First-principles data

We ran DFT-PBEsol on a (11-20) slab of CHf2N (space group #166) (9.7 Å slab) and found that its surface energy per unit area is 3.57 J m⁻².
When a (11-20) slab of CSi3 (space group #156) (8.4 Å slab) is calculated with Tersoff (force field), the surface energy per unit area is 0.83 J m⁻².
We ran rVV10 on a (010) slab of AlN6Sc3Y2 (space group #12) (14.6 Å slab) (remark: doubtful: it includes the strain energy of another functional's geometry) and found that its surface energy per unit area is 2.45 J m⁻².
We ran DFT-PBE on the (11-20) surface of HfZrCN (space group P3m1) (6.4 Å film) and found that its surface energy per unit area is 2.70 J m⁻².
When the (11-20) surface of CSi7 (space group P3m1) (7.3 Å film) is calculated with DFT-PBEsol, the surface energy per unit area is 0.88 J m⁻².
We ran DFT-PBEsol on the (110) surface of PtPdAuIn (space group Pmm2) (7.1 Å film) (remark: doubtful: it includes the strain energy of another functional's geometry) and found that its surface energy per unit area is 1.17 J m⁻².
We ran DFT (LDA) on the (001) surface of Hf3CN2 (space group Immm) (19.3 Å film) (remark: doubtful: it includes the strain energy of another functional's geometry) and found that its surface energy per unit area is 3.13 J m⁻².
When a (110) slab of CoPd (space group #47) (8.5 Å slab) is calculated with MEAM (force field), the surface energy per unit area is 1.72 J m⁻².
We ran DFT-PBEsol on a (110) slab of NiSiV (space group #216) (9.6 Å slab) and found that its surface energy per unit area is 2.18 J m⁻².
When a (111) slab of antifluorite diiridium phosphide (6.5 Å slab) is calculated with r2SCAN+rVV10 (remark: doubtful: it includes the strain energy of another functional's geometry), the surface energy per unit area is 2.34 J m⁻².
When a (110) slab of CsCl-type AgSc (9.7 Å slab) is calculated with r2SCAN+rVV10 (remark: doubtful: it includes the strain energy of another functional's geometry), the surface energy per unit area is 1.41 J m⁻².
When a (10-10) slab of Cl2KTl (space group #164) (15.0 Å slab) is calculated with DFT-PBEsol, the surface energy per unit area is 0.15 J m⁻².